Task: estimate the DFT-r2SCAN result for SrNi4In2 (100) (space group No. 140) (7.8 Å film).
Answer: surface energy σ 1.20 J m⁻²